θ-CuAl2, Zr substitutional on Al (Zr_Al) by GGA-PBEsol (remark: not checked against measurements) -> lowest principal value of the elastic dipole (positive if it expands the crystal) -0.9 eV, middle principal value of the elastic dipole (positive if it expands the crystal) 3.5 eV, highest principal value of the elastic dipole (positive if it expands the crystal) 9.1 eV
HfO2 (Pca2_1, no. 29), vacancy–C complex (V_O–C_O), in the lowest form on its migration path by r²SCAN (remark: a rival form or path lies close; not checked against measurements) -> lowest principal value of the elastic dipole (positive if it expands the crystal) (charge -2, Fermi level at the valence band top) 4.5 eV, middle principal value of the elastic dipole (positive if it expands the crystal) (charge -2, Fermi level at the valence band top) 7.2 eV, highest principal value of the elastic dipole (positive if it expands the crystal) (charge -2, Fermi level at the valence band top) 13.5 eV